Calculated properties

formula; symmetry; case; theory; energy of the lowest plasmon for the best-conducting or the mean polarisation [eV]
PtLuGe; Pnma; wavelength: 633, thickness: 10; r2SCAN, for the best-conducting or the mean polarisation; 16.61